Calculated properties

Compound, Symmetry, Method, Incompressibility [GPa]
ScFeSi, Pnma, r²SCAN+rVV10, 113
Ti3Si4, Cmcm, GGA-PBEsol, 145
SnGe7, P-43m, r²SCAN, 65
ScPd6Cu, Fm-3m, r²SCAN, 165
Ag2CdGeS4, Pna21, r²SCAN+rVV10, 62
Ti₂GeSi₃, Pmmn, r²SCAN, 129
SrNb15N20, Cm, r²SCAN, 207
Li₄CdO₃, R3̄m, r²SCAN, 102
Li₂PtSb, F4̄3m, r²SCAN, 89
SrCu₅Al₇, Imm2, r²SCAN, 103
PaZnGe2, P4/mmm, r²SCAN, 109
Tb2PtAl4Si2, I4/mmm, r²SCAN, 105
AlTi₂V₂N₃, P6₃/mmc, r²SCAN+rVV10, 216
BaSeF, C2/m, r²SCAN+rVV10, 47
TiGeSb, P4/nmm, r²SCAN+rVV10, 111
OsMo₇Se₁₆, P1, r²SCAN+rVV10, 47